As measured, BN (cubic, F-43m) has an electron affinity of -0.3 eV. At the LDA level, a two-dimensional crystal of boron nitride (BN) (P-6m2, no. 187) (3 layers thick) shows an electron affinity of 1.8 eV.